Computed values

Zn$_4$CdO$_5$ (I$\bar{4}$), bands: hse06, direction: fastest, kelvin: 600, field: 100, length: 50 by ensemble Monte Carlo (on r²SCAN's valleys corrected by HSE06) -> peak electron drift velocity at 600 K 2.23 10⁷ cm/s, field E at which electron v$_d$ reaches 90% of v$_{max}$ at 600 K 180 kV/cm, electron drift velocity at 100 kV/cm and 600 K 1.27 10⁷ cm/s, average electron energy at 100 kV/cm and 600 K 0.133 eV, electron ⟨v⟩ over the first 50 nm travelled at F = 100 kV/cm and T = 600 K 1.15 10⁷ cm/s, MC-simulated electron mobility μ$_n$ along the applied field at T = 600 K 160 cm²/(V s)